DFT results

r2SCAN run on BaCa2F6 in No. 71 finished: magnetic moment per atom = 0.0 Bohr magnetons per atom